First-principles data

According to HSE06, a Si atom (bonded to 1 H at 1.48 Å and 3 Si at 2.31 to 2.35 Å; 0.9 Å into the Si from the interface) in a stack of SiO2 on Si(110) (remark: one small model of the interface) has a ground-state IAO charge of Si of -0.02 e.